r²SCAN gives Ni₂PdCu₂ [I4/mmm, no. 139] a shear modulus of 65 GPa and a Young's modulus of 174 GPa.
r²SCAN+U predicts that Cu₄OsNb₃O₁₂ [R3̄, no. 148] has a shear modulus of 76 GPa and a Young's modulus of 206 GPa.
r²SCAN+U predicts that BaCo₄F₁₂ [C2/m, no. 12] has a shear modulus of 40 GPa and a Young's modulus of 103 GPa.
r²SCAN predicts that Ni₄Pd₄Te [I4/mmm, no. 139] has a shear modulus of 43 GPa and a Young's modulus of 119 GPa.
GGA-PBEsol gives Bi₃ZrIr₄O₁₄ [R3̄m, no. 166] a shear modulus of 93 GPa and a Young's modulus of 245 GPa.
r²SCAN+U gives Ca₃ZnCoO₆ [C2/c, no. 15] a shear modulus of 63 GPa and a Young's modulus of 162 GPa.
r²SCAN+U predicts that AlV₂O₄ [I4₁md, no. 109] has a shear modulus of 95 GPa and a Young's modulus of 247 GPa.
r²SCAN gives Ca₃IrO₆ [R3̄, no. 148] a shear modulus of 48 GPa and a Young's modulus of 125 GPa.
r²SCAN predicts that Al₂Si₂O₇ [P1̄, no. 2] has a shear modulus of 169 GPa and a Young's modulus of 418 GPa.
r²SCAN gives Os₂TiGe [Fm3̄m, no. 225] a shear modulus of 133 GPa and a Young's modulus of 344 GPa.
r²SCAN predicts that V₈Mn₁₂C₅ [Pmmm, no. 47] has a shear modulus of 77 GPa and a Young's modulus of 191 GPa.
r²SCAN+rVV10 gives P₃O₇ [Pnma, no. 62] a shear modulus of 41 GPa and a Young's modulus of 94 GPa.